We ran r2SCAN-D4/SMD//B3LYP-D4 with 12 explicit outer waters on the aqueous reaction [Ba(H2O)9]2+ + C10H12N2O84- ⇄ [Ba(C10H12N2O8)(H2O)2]2- + 7 H2O (ligand, in any protonation state: ethylenediaminetetraacetate) (remark: the same calculation in ωB97M-V/SMD missed its lab check; the method's mean absolute error on like measurements is 2.9 log units) and found that its log₁₀ K_bind (25 °C) is 18.8.
We ran PBE0-D3(BJ)/SMD//B3LYP-D4 with 12 explicit outer waters on the complexation reaction [Fe(C2H8N2)2(H2O)2]³⁺ + C2H8N2 = [Fe(C2H8N2)3]³⁺ + 2 H2O in water (ligand, in any protonation state: ethylenediamine) (remark: the same calculation in ωB97M-V/SMD missed its lab check; the method's mean absolute error on like measurements is 3.3 log units; a structure keeps a stray imaginary mode) and found that its log₁₀ K_bind (25 °C) is 12.6.
When the aqueous equilibrium [Ir(H2O)6]³⁺ + CH2N5⁻ ⇌ [Ir(CH3N5)(OH)(H2O)4]²⁺ + H2O (ligand, in any protonation state: 5-aminotetrazolate) is calculated with ωB97M-V/SMD//B3LYP-D4 with 12 explicit outer waters plus a DLPNO-CCSD(T) correction found without them (remark: the same calculation in ωB97M-V/SMD missed its lab check; the method's mean absolute error on like measurements is 2.3 log units; a structure keeps a stray imaginary mode), the log₁₀ K_bind (25 °C) is 11.2.
When [Pt(NO3)(H2O)3]⁺(aq) + NO3⁻(aq) ⇌ [Pt(NO3)2(H2O)2](aq) + H2O (ligand, in any protonation state: nitrate) is calculated with r2SCAN-D4/SMD//B3LYP-D4 with no outer waters (remark: the same calculation in ωB97M-V/SMD missed its lab check; the method's mean absolute error on like measurements is 10.1 log units), the log₁₀ K_bind (25 °C) is 5.2.
We ran PBE0-D3(BJ)/SMD//B3LYP-D4 with no outer waters on the aqueous equilibrium [V(H2O)6]³⁺ + NH2OH ⇌ [V(NH2OH)(H2O)5]³⁺ + H2O (ligand, in any protonation state: hydroxylamine) (remark: the same calculation in ωB97M-V/SMD missed its lab check; the method's mean absolute error on like measurements is 10.0 log units) and found that its log₁₀ K_bind (25 °C) is 9.4.
When Pd(C2H4NO2)(H2O)2+ + C2H4NO2- = Pd(C2H4NO2)2 + 2 H2O (in aqueous solution) (ligand, in any protonation state: glycinate) is calculated with ωB97M-V/SMD//B3LYP-D4 with 12 explicit outer waters (remark: this method missed its lab check; the method's mean absolute error on like measurements is 2.5 log units), the log₁₀ K_bind (25 °C) is 12.2 and the standard reaction Gibbs energy at 25 °C is -69.8 kJ mol⁻¹.
We ran ωB97M-V/SMD//B3LYP-D4 with 12 explicit outer waters on [Ag(CH2N5)(H2O)](aq) + CH2N5⁻(aq) ⇌ [Ag(CH2N5)2]⁻(aq) + H2O (ligand, in any protonation state: 5-aminotetrazolate) (remark: this method missed its lab check; the method's mean absolute error on like measurements is 2.5 log units) and found that its log₁₀ K_bind (25 °C) is 5.1 and its standard reaction Gibbs energy at 25 °C is -29.0 kJ mol⁻¹.
We ran ωB97M-V/SMD//B3LYP-D4 with 12 explicit outer waters on the aqueous reaction [Ba(H2O)9]2+ + C2H4O7P24- ⇄ [Ba(C2H4O7P2)(H2O)4]2- + 5 H2O (ligand, in any protonation state: 1-hydroxyethane-1,1-diphosphonate) (remark: this method missed its lab check; the method's mean absolute error on like measurements is 2.5 log units) and found that its log₁₀ K_bind (25 °C) is 4.6 and its standard reaction Gibbs energy at 25 °C is -26.0 kJ mol⁻¹.
We ran LC-ωPBE-D3(BJ)/SMD//B3LYP-D4 with no outer waters on ligand substitution in water ([Sc(C3H2O4)(H2O)4]⁺ + C3H2O4²⁻ ⇄ [Sc(C3H2O4)2(H2O)2]⁻ + 2 H2O) (ligand, in any protonation state: malonate) (remark: the same calculation in ωB97M-V/SMD missed its lab check; the method's mean absolute error on like measurements is 10.4 log units) and found that its log₁₀ K_bind (25 °C) is 17.2.
When the complexation reaction [Ga(C2H8N2)2(H2O)2]³⁺ + C2H8N2 = [Ga(C2H8N2)3]³⁺ + 2 H2O in water (ligand, in any protonation state: ethylenediamine) is calculated with ωB97M-V/SMD//B3LYP-D4 with no outer waters (remark: this method missed its lab check; the method's mean absolute error on like measurements is 9.3 log units), the log₁₀ K_bind (25 °C) is 14.3 and the standard reaction Gibbs energy at 25 °C is -81.7 kJ mol⁻¹.
When the complexation equilibrium [Bi(NO3)(H2O)7]²⁺ + NO3⁻ ⇌ [Bi(NO3)2(H2O)4]⁺ + 3 H2O in water (ligand, in any protonation state: nitrate) is calculated with ωB97M-V/SMD//B3LYP-D4 with 12 explicit outer waters plus a DLPNO-CCSD(T) correction found without them (remark: the same calculation in ωB97M-V/SMD missed its lab check; the method's mean absolute error on like measurements is 2.3 log units; a species often fell apart among outer waters; a structure keeps a stray imaginary mode), the log₁₀ K_bind (25 °C) is 5.9.
When the formation of [CeF4(H2O)3]⁻ from [CeF3(H2O)4] and F⁻ in water with release of H2O is calculated with r2SCAN-D4/SMD//B3LYP-D4 with no outer waters (remark: the same calculation in ωB97M-V/SMD missed its lab check; the method's mean absolute error on like measurements is 10.1 log units; Ce's f orbital was held fixed, which can move it by several kJ/mol), the log₁₀ K_bind (25 °C) is 11.4.
We ran r2SCAN-D4/SMD//B3LYP-D4 with no outer waters on the complexation equilibrium [Hg(H2O)6]²⁺ + C5H7O2⁻ ⇌ [Hg(C5H7O2)(H2O)3]⁺ + 3 H2O in water (ligand, in any protonation state: acetylacetonate) (remark: the same calculation in ωB97M-V/SMD missed its lab check; the method's mean absolute error on like measurements is 10.1 log units) and found that its log₁₀ K_bind (25 °C) is 19.4.
When the aqueous equilibrium [Ag(S2O3)(H2O)]⁻ + S2O3²⁻ ⇌ [Ag(S2O3)2]³⁻ + H2O (ligand, in any protonation state: thiosulfate) is calculated with PBE0-D3(BJ)/SMD//B3LYP-D4 with 12 explicit outer waters (remark: the same calculation in ωB97M-V/SMD missed its lab check; the method's mean absolute error on like measurements is 3.3 log units), the log₁₀ K_bind (25 °C) is 10.6.
When [Cu(C5H7O2)(H2O)](aq) + C5H7O2⁻(aq) ⇌ [Cu(C5H7O2)2]⁻(aq) + H2O (ligand, in any protonation state: acetylacetonate) is calculated with PBE0-D3(BJ)/SMD//B3LYP-D4 with 12 explicit outer waters (remark: the same calculation in ωB97M-V/SMD missed its lab check; the method's mean absolute error on like measurements is 3.3 log units), the log₁₀ K_bind (25 °C) is 3.2.